transition-state theory on r2SCAN+rVV10 (no better than guessing on published processes) run on bare cubic TaN(100), distorted versus amorphous SiO2 with 4.1 OH per nm², initial uptake of (benzene)(1,3-cyclohexadiene)ruthenium with no inhibitor, precursor gas at 10 Pa (remark: this method missed its lab check on sticking probabilities; first steps on ideal surfaces, not a film's selectivity; one patch of a glass that a learned potential made; the limits are for a further step that takes 1 s or no time; the slab has a lower form; this approach missed its lab check on selectivity; uptake on SiO2 may be too low; uptake on TaN(100) may be too high) finished: lower-bound estimate of the decadic logarithm of the uptake-rate ratio of TaN(100) to SiO2 at 150 °C = 1.6, lower-bound estimate of the decadic logarithm of the uptake-rate ratio of TaN(100) to SiO2 at 250 °C = 2.3, lower-bound estimate of the decadic logarithm of the uptake-rate ratio of TaN(100) to SiO2 at 350 °C = 2.8, log10 of the TaN(100)/SiO2 uptake rate ratio, upper limit, at 150 °C = 4.2, log10 of the TaN(100)/SiO2 uptake rate ratio, upper limit, at 250 °C = 7.1, log10 of the TaN(100)/SiO2 uptake rate ratio, upper limit, at 350 °C = 9.0